Calculated properties

An In_Si center in a sheet of S2Si (1 out of 8) was studied in HSEsol (remark: doubtful), where its EA equals 6.79 eV.
CoCuRu2 [Pmmm, orthorhombic] was studied in WC (remark: doubtful), where its density of electronic states g(E) within roughly 0.2 eV on either side of the Fermi level equals 1.357 states/eV per atom and its mean magnitude of the group velocity on the Fermi surface equals 3.004 10⁵ m/s.
The (100) surface of LaCu2Ge2 [I4/mmm] (4.2 Å film) was studied in rev-vdW-DF2 (remark: doubtful: it includes the strain energy of another functional's geometry), where its surface energy σ equals 1.37 J/m2.
Within HSE06, Pb2SnSeTe2 [Cm] is found to have a calculated electronic band gap of 0.80 eV.
AgNaO [F-43m, cubic] was studied in HSE06, where its calculated smallest direct gap equals 0.174 eV.
Within r2SCAN, the (0001) surface of hexagonal WSi2 [P6222] (4.4 Å film) is found to have a work function Φ of 4.31 eV. As measured, WSi2 (I4/mmm) has a work function of 4.62 eV.
Within vdW-DF-C09, Cu substituting for Pt (next to 2 Li and 10 Pt) in LiPt7 [Fm-3m] (1 in 28) (remark: doubtful: it includes the strain energy of another functional's geometry) is found to have an energy of substitution of 0.15 eV.
Pb3S2Se [Immm, orthorhombic] was studied in r2SCAN+rVV10 (remark: doubtful), where its effective mass of electrons equals 0.16 m_e.